Ag4Al3Ca2Zn in P-4m2, point defect Au_{Ag} (site 3 of 3), 1 in 16 by DFT-r2SCAN -> length of lattice vector a 4.329 Å, c lattice constant 10.97 Å, mean distance between the dopant and its 5 nearest neighbours 2.589 Å, per-atom volume change ΔV/V_0 -0.331 %
F6K3Zn in P-1, point defect O_{F} (site 1 of 3), 1 in 18 by DFT-PBEsol -> electronic DOS in a window of about ±0.4 eV centered on the Fermi energy 0.547 states/eV per atom
Ga2SSe, point defect N_{S} in a sheet, 1 in 8 by sX-LDA (remark: doubtful) -> computed largest energy gap near the Fermi level 1.160 eV
GaIn2P3 in Cm, point defect Si_{P} (site 1 of 6), 8.33% Si by vdW-DF-cx -> computed largest energy gap near the Fermi level 0.622 eV, computed HOMO-LUMO energy gap ΔE_HL 0.000 eV
Al7In6 in R-3m by DFT-PBEsol -> E_form 0.10 eV/atom
La4MnOSe6 in P63mc, Hf substituting for La (site 1 of 2), 1 in 8 by MN15 -> computed largest energy gap near the Fermi level 1.866 eV, net spin magnetization integrated over the cell 9 μB, largest on-site spin moment 4.344 μB
Al3Ga3N7Sc in Cm, point defect Va_{N}^× (site 5 of 7), 42-atom cell by DFT-PBEsol -> computed largest energy gap near the Fermi level 1.440 eV, computed HOMO-LUMO energy gap ΔE_HL 0.248 eV
CdSn3Se4 in P4/mmm, (110) surface, 14.7 Å film by optPBE-vdW -> computed VBM–CBM gap 0.00 eV